First-principles data

- In vacancy near the interface of Al₂O₃ on cation-terminated In₀.₅Ga₀.₅As(001), 9.3 Å into the In0.5Ga0.5As from interface 2, the lower cation-terminated (001) face of In0.5Ga0.5As against Al2O3, at a site bonded to 4 As: DFT-HSE06 (remark: one site in one model; a metastable level; this method missed its lab check) -1/-2 trap level above the In₀.₅Ga₀.₅As valence band edge 0.36 eV, thermodynamic transition level (-1/-2), energy below the conduction band edge of In₀.₅Ga₀.₅As 0.16 eV, (-1/-2) charge transition level above the a-Al₂O₃ VBM 2.23 eV, E_CBM(a-Al₂O₃) − ε(-1/-2) 3.21 eV